Calculated properties

Calculations on GeMn4O7 [P63] with PBE+U yield a V/N of 12 Å³/atom.
Calculations on Cu2InGaO4 [P-3m1] (+2% biaxial strain in the (10-10) plane) with PBE yield a lattice constant c of 11.91 Å, a theoretical density of 5.942 g/cm³, a ⟨dNN⟩ of 1.945 Å, a shortest O–X distance (X in the first shell) of 1.890 Å, a largest O–ligand distance in the first coordination shell of 2.117 Å and a relative change in the (10-10) interplanar spacing of -1.910 %.